- amorphous Si58Mg33Y9 oxynitride with 20% N: r²SCAN+rVV10 (remark: a learned potential made the glass) ρ 3.048 g/cc, modulus of elasticity 108 GPa, mean cation coordination number 4.51, average distance between bonded atoms 1.890 Å, energy of formation from the elements -2.67 eV/atom
- N18Ni76P6 glass: r²SCAN (remark: a learned potential made the glass) ρ 7.893 g/cc, average coordination number 10.8, average distance between bonded atoms 2.407 Å, energy of formation from the elements 0.0276 eV/atom
- Se0.75Ag0.25 glass: r²SCAN+rVV10 (remark: a learned potential made the glass) ρ 5.717 g/cc, modulus of elasticity 26.0 GPa, average coordination number 3.52, average distance between bonded atoms 2.606 Å, energy of formation from the elements 0.0498 eV/atom
- As12Ge24Se64 glass: a learned potential ρ 4.017 g/cc, atom density 31.44 atoms/nm³, average coordination number 2.613
- Ti0.66Hf0.19Nb0.15O2.075 glass: r²SCAN+rVV10 (remark: a learned potential made the glass) ρ 5.193 g/cc, modulus of elasticity 121 GPa, mean cation coordination number 5.86, average distance between bonded atoms 1.985 Å, energy of formation from the elements -3.30 eV/atom
- La0.95Hf0.05OxNy glass (N/(N+O) = 0.43): r²SCAN+rVV10 (remark: a learned potential made the glass) ρ 6.232 g/cc, modulus of elasticity 66.4 GPa, mean cation coordination number 5.38, average distance between bonded atoms 2.448 Å, energy of formation from the elements -2.61 eV/atom
- amorphous La35Al33Hf32 oxide: r²SCAN+rVV10 (remark: a learned potential made the glass) ρ 6.494 g/cc, modulus of elasticity 113 GPa, mean cation coordination number 5.91, average distance between bonded atoms 2.197 Å, energy of formation from the elements -3.61 eV/atom
- Hf0.49Zr0.29Al0.22O1.89 glass: r²SCAN+rVV10 (remark: a learned potential made the glass) ρ 7.200 g/cc, modulus of elasticity 146 GPa, mean cation coordination number 6.11, average distance between bonded atoms 2.067 Å, energy of formation from the elements -3.60 eV/atom